Simulation summary

crystal; system; theory; remark; isotropic ¹¹¹Cd hyperfine coupling a [MHz]; axial ¹¹¹Cd hyperfine coupling b (A∥ = a + 2b) [MHz]
hexagonal GaN; complex formed by Ga-site Cd and Ga-site Cd, charge +1, spin 3/2, about C1 symmetry, nucleus: Cd with 4 N at 2.11 to 2.19 Å, part of the defect, 2.14 Å from the atom with the most spin; HSE06; the isotropic part lacks core polarization; 278; 10.5